Simulation summary

HSE gives Mo$_{Si}$ in silicon (Si) (charge -1, spin 1/2, about D2d symmetry, nucleus: Si with 4 Si at 2.35 to 2.36 Å, 3.87 Å from the atom with the most spin, mean of 4 alike) (remark: the isotropic part lacks core polarization) a principal ²⁹Si hyperfine value (smallest in size) of -32.1 MHz, a principal ²⁹Si hyperfine value (middle in size) of -32.1 MHz and a principal ²⁹Si hyperfine value (largest in size) of -38.0 MHz.

HSE predicts that Mg$_{Si}$-Va$_{C}$ in 4H-silicon carbide (4H polytype, charge -1, spin 1/2, on the hexagonal site of C and the quasi-cubic site of Si, about Cs symmetry, nucleus: Si with 4 C at 1.88 to 1.89 Å, 3.03 Å from the atom with the most spin, mean of 2 alike) (remark: the isotropic part lacks core polarization) has a principal ²⁹Si hyperfine value (smallest in size) of -20.1 MHz, a principal ²⁹Si hyperfine value (middle in size) of -20.7 MHz and a principal ²⁹Si hyperfine value (largest in size) of -26.3 MHz.